DFT results

## Si(100)-2×1 fully covered by H–Si–Si–NH2 dimers with the same orientation along the row, reaction Si-H* + SiMe3(NMe2) → Si-SiMe3* + HNMe2 (SiMe3(NMe2) = (dimethylamino)trimethylsilane), 1.18 nm² supercell
optB88-vdW//r2SCAN+rVV10 results
remark: r2SCAN+rVV10 missed its lab check on barriers; a higher saddle may lie on the way; the saddle covers only part of the step
reaction barrier from the adsorbed state: 1.37 eV
transition-state energy relative to the separated reactants: 0.68 eV